Simulation summary

C trapped at a vacancy of V in VSi2 (space group P6222) (C next to 4 Si and 1 V) was studied in RPBE on rescaled r2SCAN geometries (remark: not checked against measurements), where its binding energy of interstitial C to the vacancy (positive if they attract, without zero-point energy) equals 0.82 eV and its binding energy of interstitial C to the vacancy (positive if they attract, with zero-point energy from r2SCAN) equals 0.82 eV.